{"compound": "amorphous In-Ga-Zn oxide (In:Ga:Zn = 4:2:3)", "system": "In atom (bonded to 6 O; 3.68 Å from the defect) at interstitial H (charge -1; as a hydroxyl; nearest metals Zn at 2.4 Å, In at 2.6 Å, In at 2.6 Å, In at 3.0 Å and In at 3.0 Å)", "method": "LAK on r²SCAN geometries", "remark": "such values missed their lab check, which had only other elements; a learned potential made the glass; it may ionize in a larger cell; metals trap two of the electrons, and in HSE06 such forms are almost never as stable as charge +1; includes a lasting rearrangement of the glass; the sign means little, as η is near 1", "QCC C_Q for In-115 [MHz]": -221}
{"compound": "isolated system of one neutral carbon atom and one neutral nitrogen atom", "system": "lowest electronic state found, spin-unrestricted", "method": "scalar-relativistic r²SCAN", "2M_S at R = 0.6 Å": 1, "2M_S at R = 0.7 Å": 1, "2M_S at R = 0.8 Å": 1, "2M_S at R = 0.9 Å": 1, "2M_S at R = 1 Å": 1}
{"compound": "a-SiO2 with an OH site density of 4.1 sites/nm²", "system": "reaction O-H* + Ru(EtCp)2 → O-Ru(EtCp)* + EtCpH (Ru(EtCp)2 = bis(ethylcyclopentadienyl)ruthenium) at a full inhibitor layer of hexamethyldisilazane (bound by SiMe3(NHSiMe3) + H* → SiC3H9* + SiC3H11N; 2.8 per nm²), 1.45 nm² cell, gas at 10 Pa", "method": "transition-state theory on optB88-vdW//r²SCAN+rVV10", "remark": "not checked against measurements; from a constrained structure, not a true saddle; one patch of a glass that a learned potential made; the slab has a lower form; with estimated vibrations", "log10 of the first-order rate constant for reaction of the adsorbed species, in s⁻¹, at 250 °C": -40.9}
{"compound": "gas-phase reaction Nb(iBu)F4 → NbF4 + iBu", "method": "r²SCAN-D4//PBE0-D3(BJ)", "remark": "not checked against measurements", "BDE at 298 K [kJ mol⁻¹]": 220.5}